Computed values

[rev-vdW-DF2] CFO/Cu(111): net Bader charge on the adsorbate = -0.50 e, work function change on adsorption (one adsorbate per 0.9 nm²) = 0.40 eV, highest harmonic wavenumber of the adsorbate = 1538 cm-1
[DD-PBE0 on HSE06 geometries] c-Si, manganese at a substitutional site (Mn_Si), charge 0, spin 3/2, about C3v symmetry, nucleus: Mn with 4 Si at 2.42 to 2.48 Å, part of the defect and with the most spin (remark: transition-metal guests' couplings missed their lab check; may be spin-contaminated; the orbital term is left out, and may be large): isotropic ⁵⁵Mn hyperfine coupling a = -35.2 MHz, axial ⁵⁵Mn hyperfine coupling b (A∥ = a + 2b) = 14.8 MHz
[r²SCAN+rVV10 on rescaled rev-vdW-DF2 geometries] inward transport of nitrogen atoms at the (0001)-oriented ruthenium surface, 10.5 at./nm² of adsorbed N (6 per simulation cell), surface-to-subsurface migration of the weakest-bound atom between its most stable sites, final depth up to 2.15 Å, others as surface spectators (remark: not checked against measurements; metastable, as a structure with two adatoms bonded lies lower): overall barrier (without zero-point energy) = 1.87 eV
[LDA on r²SCAN geometries] Os (P63/mmc), I2 stacking fault on (0001), under 3% compressive strain along the plane's normal, counting the work against that constant stress (remark: not checked against measurements): fault energy = 1013 mJ/m²
[optB88-vdW//rev-vdW-DF2] loss of one Br atom from adsorbed ScBr3 to the Al/Sc-terminated Al3Sc(111) surface, leaving ScBr2* and Br* (remark: this method puts whole depositions too far uphill): reaction energy (each species adsorbed separately) = 0.70 eV
[RPBE ΔSCF on r²SCAN+rVV10 geometries] bare Mo(110) surface, Cl atom (bonded to Ti, and to 3 Mo of the surface; one of 2 alike) of intact adsorbed TiCl4, 0.89 nm⁻² coverage (remark: its lab check passed, but had no case like this; partly dissociated, with a bond stretched by over 18%; at best metastable, as a reacted form is lower): core-level Cl 2p3/2 binding energy (from the Fermi level, calibrated to one measured line) = 199.57 eV
[PBEsol ΔSCF on HSE06 geometries] HfO2 on In2O3 (both amorphous), In atom (bonded to 6 O at 2.09 to 2.38 Å; 5.1 Å into the amorphous In2O3 from the interface) in a stack (remark: atoms' shifts narrowly missed their lab check; one small model of the interface): core-level In 3d binding-energy shift (relative to the mean line inside the amorphous In2O3) = -0.26 eV, initial-state part of the In 3d shift (relative to the mean line inside the amorphous In2O3) = -0.27 eV, final-state (screening) part of the In 3d shift (relative to the mean line inside the amorphous In2O3) = 0.01 eV
[LAK on r²SCAN geometries] underdense amorphous InGaZnO4 of density 4.75 g/cm³, O atom (bonded to 1 In and 2 Zn; 3.29 Å from the defect) at interstitial H (charge -1; as H on metal; nearest metals In at 1.7 Å, Zn at 2.8 Å, Ga at 3.6 Å and Ga at 3.8 Å) (remark: such values missed their lab check; a learned potential made the glass; usually not the lowest form at this charge): quadrupole coupling C_Q of ¹⁷O = 4.42 MHz
[LAK on r²SCAN geometries] amorphous indium zinc oxide with an atomic In:Zn ratio of 1:3, Zn atom (neighbours O at 1.93, 1.93, 2.00 and 2.00 Å; nearest metal Zn at 2.82 Å; 2.71 Å from the defect) at an O vacancy holding two H (charge +1; as two H on metals; the missing O was bonded to 4 Zn; nearest metals Zn at 1.7 Å, Zn at 2.0 Å, Zn at 2.5 Å, Zn at 3.2 Å and Zn at 3.5 Å) (remark: a learned potential made the glass; the structure isn't a minimum in HSE06; the isotropic part lacks core polarization; this form is never the stable one in HSE06): isotropic ⁶⁷Zn hyperfine coupling = -9.9 MHz, principal ⁶⁷Zn hyperfine value (smallest in size) = -9.4 MHz, principal ⁶⁷Zn hyperfine value (middle in size) = -9.6 MHz, principal ⁶⁷Zn hyperfine value (largest in size) = -10.8 MHz
[hybrid DFT (HSE06)] H interstitial near the amorphous ZrO2/amorphous Al2O3 interface, amorphous Al2O3 layer, 2.7 Å away from interface 1, bonded to 1 oxygen when the charge is +1 and to 1 aluminum when it is -1, Fermi level at the top of the valence band of amorphous ZrO2, with respect to H2 molecules (remark: one site in one model; not checked against measurements): formation energy (charge +1) = -3.37 eV, formation energy (charge 0) = 2.51 eV, formation energy (charge -1) = 4.89 eV
[rev-vdW-DF2] C2H2/Co(0001) (remark: this method missed its lab check): adsorption energy (negative if bound) = -2.94 eV, formation energy (against CH4(g) and H2(g)) = 1.56 eV
[RPBE] (103)[010] symmetric tilt grain boundary in θ-CuAl2 (remark: not checked against measurements; sensitive to the k-points): grain boundary energy = 0.355 J/m²
[RPBE//rev-vdW-DF2] reaction Rh(C2H4)2(Cp)* → Rh(cyclo[CCHCHCHCH])(C2H4)2* + H* on Si-terminated MnP-type RhSi(011) (axes b < a < c) (remark: this method puts whole depositions too far uphill): reaction energy (each species adsorbed separately) = -0.25 eV
[ωB97M-V/SMD//B3LYP-D4] F⁻ attack on a Ge(SiH3)(OH)2-SiH3 cluster representing SiGe with Ge–Si bond rupture in aqueous medium, microsolvated by 3 extra waters, 1 mol/L etchant, associative route (remark: this method missed its lab check): electronic energy of the product complex relative to the separated reactants = -64.9 kJ/mol
[r²SCAN+rVV10] tetragonal P4mm PbTiO3(001) slab between two TiN(001) contacts held at the same potential, 17 cation planes thick, ending in PbO, rock-salt TiN strained to fit the film, abrupt single-domain model, at the interface that the polarization points toward (remark: not checked against measurements; the electrode is strained by up to 8.1%): areal density of contacts from the film's Pb to the electrode's Ti = 6.6 per nm², shortest length of contacts from the film's Pb to the electrode's Ti = 2.96 Å, mean length of contacts from the film's Pb to the electrode's Ti = 2.96 Å
[HSE06 on r²SCAN geometries] amorphous indium gallium oxide with an atomic In:Ga ratio of 3:1, Ga atom (neighbours O at 1.82, 1.83 and 1.83 Å; H at 1.54 Å; nearest metal Ga at 2.87 Å; 1.54 Å from the defect) at an O vacancy holding two H (charge 0; as two H on metals; the missing O was bonded to 1 In and 2 Ga; nearest metals Ga at 1.9 Å, Ga at 2.0 Å, In at 2.3 Å, In at 3.2 Å and Ga at 3.2 Å) (remark: such values missed their lab check; a learned potential made the glass): quadrupole coupling C_Q of ⁷¹Ga = -12.5 MHz, field-gradient asymmetry η = 0.21